r²SCAN+rVV10 predicts that the neutral Se vacancy in 3R-Se2W (R3m) (Wyckoff position 3a at (0, 0, 0.25), Se-rich limit) has an E_f of 3.1 eV.
r²SCAN gives the neutral O vacancy in GaO (P41212) (μ_O at the O-rich limit) an E_f of 4.6 eV.
r²SCAN gives a neutral W vacancy in Sr2CaWO6 (P21/c) (W-rich) an E_f of 16.1 eV.
r²SCAN gives the neutral Ti vacancy in orthorhombic CaO3Ti (Pnma) (μ_Ti at the Ti-rich limit) an E_f of 14.1 eV.
r²SCAN gives the neutral Ni vacancy in GeNi7 (Fm-3m) (24d (0, 0.25, 0.25), Ni-rich chemical potentials) an E_f of 1.3 eV.
r²SCAN+rVV10 predicts that the neutral S vacancy in AsCdInS (R3m) (μ_S at the S-rich limit) has an E_f of 3.1 eV.
r²SCAN predicts that the neutral Mg vacancy in Mg2O7PV (Cm) (μ_Mg at the Mg-rich limit) has an E_f of 10.1 eV.
r²SCAN gives the neutral O vacancy in alpha-Ga2O3 (μ_O at the O-rich limit) an E_f of 5.2 eV.